DFT results

- AlMe2(OiPr) adsorbed on GaN(0001), with NH2 on three in four of the top Ga atoms and NH3 on the rest, coverage 0.95 per nm², intact: r²SCAN+rVV10 (remark: the slab has an unscreened polarization field) minimum Al-N distance between adsorbate Al and surface N 2.01 angstrom, shortest hydrogen bond donated by surface N-H groups, H···O distance 1.80 angstrom, largest-magnitude change in Al-O bond length on adsorption (signed) 0.070 angstrom, largest-magnitude change in Al-C bond length on adsorption (signed) 0.041 angstrom